First-principles data

rhombohedral BaO3Ti (R3m), Co-for-Ba substitution, under the most favourable growth conditions for the dopant, Δμ_Co = 0 eV and Δμ_Ba = -4.46 eV relative to the elemental phases | r²SCAN with HSE06 band edges (remark: not checked against measurements) | formation energy (charge +3, Fermi level at VBM) -0.81 eV | formation energy (charge +2, Fermi level at VBM) -1.24 eV | formation energy (charge 0, Fermi level at VBM) 1.69 eV | formation energy (charge -1, Fermi level at VBM) 5.08 eV